Simulation summary

B3LYP-D4/C-PCM with no outer waters predicts that aqueous [RuF4(H2O)2]⁻ (octahedral, doublet) has an internuclear distance between the most positively charged H and the O bonded to it of 0.974 angstrom, an E_ZPE of 150.7 kJ/mol and a CN_Ru of 6.

r2SCAN-D4/SMD//B3LYP-D4 gives the aqueous cleavage of the Si-O bond of Si(OH)3-OAl(OH)2(H2O) (a cluster model of a silicate of Al) by water (helped by H3PO4) (3 further explicit waters, etchant at 1 mol/L, an alternative to the lowest path found, associative path) (remark: this method missed its lab check; the metal has fewer neighbors than in many solids, so may react far more easily than its film; the metal may hold too few waters; forms with a further bridge, which can be much lower, were left out) an effective activation Gibbs energy at 25 °C (maximum rise above the lowest preceding minimum, reactants included) of 78.5 kJ/mol.

HSE06 predicts that a near-interface N-Ga3 dangling bond for SiO2 on GaN(1-100) (0.8 Å into the GaN from interface 1, total charge 0, reaction: N• + H2 → N-H + H) (remark: one path at one site in one model; the products have a lower arrangement; not checked against measurements) has an EFS relative to neutral DB + H2(g) of -0.21 eV.

RPBE//rev-vdW-DF2 gives the surface reaction CH3NH(ads) → CH2NH(ads) + H(ads) on ScSi(010) with mixed Sc/Si termination (c < a < b) an activation barrier relative to the adsorbed reactant of 1.42 eV.

rev-vdW-DF2//r2SCAN+rVV10 predicts that the reaction Si2H6(g) + H* → SiH3* + SiH4(g) (exchange with a surface group; the molecule's Si atom gives one of its own H atoms to the leaving group, and takes the surface's) at a surface Si atom at a step's edge on Si(001)-(2×1)-H surface with SB steps (unrebonded) (4.73 nm² slab cell) (remark: not checked against measurements) has a ΔE‡ (from the adsorbed state) of 1.63 eV, an ETS relative to separated reactants of 1.32 eV, a reverse barrier height with respect to the products in their adsorbed state of 1.69 eV and an overall activation energy, largest rise from any state to a later one, with desorption included of 1.63 eV.

HSE06 gives a B–Ge defect pair (BSi–GeSi) in alpha-quartz silicon dioxide (charge +1, spin 1, about C1 symmetry, nucleus: Si with 4 O at 1.59 to 1.69 Å, 1.69 Å from the atom with the most spin) (remark: HSE06, which gave the structure, may spread the hole too far; the isotropic part lacks core polarization) a ²⁹Si principal hyperfine coupling constant (smallest in magnitude) of 10.0 MHz, a ²⁹Si principal hyperfine coupling constant (intermediate in magnitude) of 11.0 MHz and a largest-magnitude principal value of the ²⁹Si hyperfine tensor of 11.5 MHz.

r2SCAN+rVV10 predicts that AlMe3 adsorbed on bare monoclinic HfO2(-111) (molecular adsorption, coverage 0.76 nm⁻²) has a shortest C_ads–Hf_surf bond distance of 2.52 angstrom, a shortest Al_ads–O_surf bond distance of 1.79 angstrom, a largest Δr(Al–C) upon adsorption of 0.148 angstrom and a largest Δr(C–H) upon adsorption of 0.011 angstrom.

PBEsol gives Zn-substituted polar orthorhombic ZrO2 with Zn on 9.38% of cation sites and 4.69% of the O sites vacant to compensate it (zero stress, one Zr29Zn3O61 SQS supercell, best unconstrained minimum-energy path found for switching 32 f.u.) (remark: not checked against measurements) a switching barrier Eb of 47.2 meV per formula unit.